{"compound": "Zn2Sn2P3Sb", "space_group": "C2", "method": "PBEsol", "remark": "doubtful: the gap is so narrow that the bands may be inverted", "electron effective mass [m₀]": 0.04}